Simulation summary

PBE0-D3(BJ)/SMD//B3LYP-D4 predicts that the aqueous cleavage of the Si-Si bond of SiH(OSiH3)(SiH3)-SiH3 (a cluster model of silicon's native oxide) by water (helped by H3PO4) (3 further explicit waters, etchant at 1 mol/L, associative path) (remark: this method missed its lab check; the change with temperature is unreliable) has a log10 of the Eyring rate constant per bond (s⁻¹) at 80 °C and 1 M etchant of -7.0 and a log10 of the Eyring rate constant per bond (s⁻¹) at 160 °C and 1 M etchant of -5.3.

binary-encounter-Bethe (BEB) theory on G0W0 levels//ωB97X-D3(BJ) predicts that gaseous LaCl3(C2H4) (name: trichloro(ethylene)lanthanum) (remark: not checked against measurements) has a Maxwellian electron-impact ionization rate coefficient at T_e = 2 eV of 5.1e-16 m³/s, a Maxwellian electron-impact ionization rate coefficient at T_e = 3 eV of 4.6e-15 m³/s, a Maxwellian electron-impact ionization rate coefficient at T_e = 5 eV of 3.1e-14 m³/s and a Maxwellian electron-impact ionization rate coefficient at T_e = 10 eV of 1.6e-13 m³/s.

B3LYP-D4/C-PCM predicts that Si-C oxidation in Si(OSiH₃)(OH)₂-CH₃ (carbon-doped oxide low-k cluster model) by H₂O₂ with F⁻, aqueous (3 further explicit waters, etchant at 1 mol/L, its parts already together, multistep oxidation) (remark: this method missed its lab check) has a Gibbs free energy increase at 25 °C between the two points that define the ωB97M-V barrier of 147.5 kJ/mol.

LAK on r²SCAN geometries gives an O atom (bonded to 1 In, 2 Ga and 1 Zn; 3.56 Å from the defect) at interstitial H (charge +1; as a hydroxyl; nearest metals Ga at 2.4 Å, Ga at 2.5 Å, In at 2.6 Å, Ga at 2.7 Å and In at 3.0 Å) in amorphous indium gallium zinc oxide with an atomic ratio of In:Ga:Zn = 1:2:1 (remark: such values missed their lab check; a learned potential made the glass) an electric quadrupole coupling constant C_Q of the O-17 nucleus of 1.65 MHz.